Simulation summary

Q: What does r2SCAN give for In3Al2As2Bi3 (Imm2) (remark: metallic, and in good metals electrons carry most of the heat; the lattice part leaves out scattering by electrons, so may be too high)?
A: The lowest optical phonon at the zone centre (negative if imaginary) is 26.37 cm⁻¹, the mean lattice thermal conductivity at 300 K is 5.306 W/(m K) and the mean lattice thermal conductivity at 300 K with a single isotope of each element is 5.308 W/(m K).

Q: What does PET-OMat-S (machine-learned potential) give for Nb5C2N3 (P-6m2)?
A: The lowest optical phonon at the zone centre (negative if imaginary) is 98.26 cm⁻¹.

Q: What does r2SCAN give for HfZrW2Ge2 (I4mm) (in the unit cell of HfZrV2Ge2)?
A: The lowest optical phonon at the zone centre (negative if imaginary) is 106.5 cm⁻¹.

Q: What does PBEsol give for Ba2AgCuSb2 (P-6m2) (in the unit cell of Ba2AgCuAs2)?
A: The lowest optical phonon at the zone centre (negative if imaginary) is 30.67 cm⁻¹.

Task: estimate the HSE06 result for MoCr7 (I4/mmm).
Answer: lowest optical phonon at the zone centre (negative if imaginary) 49.05 cm⁻¹

Q: What does GFN1-xTB (tight binding) give for hcp iridium (P6_3/mmc)?
A: The lowest optical phonon at the zone centre (negative if imaginary) is 62.55 cm⁻¹.

Q: What does PBEsol give for ScNbAl4 (F-43m)?
A: The lowest optical phonon at the zone centre (negative if imaginary) is 133.4 cm⁻¹.

Task: estimate the PBEsol result for LaPdSi (P-6m2) (-1.2% uniaxial strain along [1-100]).
Answer: lowest optical phonon at the zone centre (negative if imaginary) 91.07 cm⁻¹

Q: What does PET-MAD-S 1.6 (machine-learned potential) give for Ba2Cd3Ge (R-3m)?
A: The lowest optical phonon at the zone centre (negative if imaginary) is 28.10 cm⁻¹.

Task: estimate the AM05 result for BaRu2C2 (I4/mmm).
Answer: lowest optical phonon at the zone centre (negative if imaginary) 74.32 cm⁻¹

Q: What does SevenNet-l3i5 (machine-learned potential) give for ordered Hg0.5Zn0.5S (Pmn2_1)?
A: The lowest optical phonon at the zone centre (negative if imaginary) is 28.44 cm⁻¹.

Task: estimate the r2SCAN result for Ti3Mn2Pd (P4/mmm) (in the unit cell of Hf3Mn2Pd).
Answer: lowest optical phonon at the zone centre (negative if imaginary) 74.77 cm⁻¹

Task: estimate the HSE06 result for La2Mn2O3Te2 (I4/mmm) (in the unit cell of La2Mn2O3Se2).
Answer: lowest optical phonon at the zone centre (negative if imaginary) 78.12 cm⁻¹

Task: estimate the PBEsol result for Mg3Au2In (P4/mmm).
Answer: lowest optical phonon at the zone centre (negative if imaginary) 52.78 cm⁻¹, resistivity from phonons at 300 K (in the basal plane) 7.019 μΩ cm, resistivity from phonons at 300 K (along c) 8.769 μΩ cm, electron-phonon coupling constant λ 0.439 and electrons' mean free path at 300 K 12.98 nm

Task: estimate the MACE-MPA-0 (machine-learned potential) result for stannite CZGSe.
Answer: lowest optical phonon at the zone centre (negative if imaginary) 61.57 cm⁻¹

Task: estimate the PET-OMat-S (machine-learned potential) result for V2CoSi2 (Immm).
Answer: lowest optical phonon at the zone centre (negative if imaginary) 128.6 cm⁻¹